DFT results

With Hartree-Fock, we obtain for Pb3SnSeSTe2 (Cm) (remark: doubtful: it includes the strain energy of another functional's geometry) an energy relative to the Pm order with 40% unlike pairs of 2.456 meV/atom.